Simulation summary

We ran GGA-PBE on 3C-SiC and found that its energy relative to the P63mc phase is 0.64 meV atom⁻¹.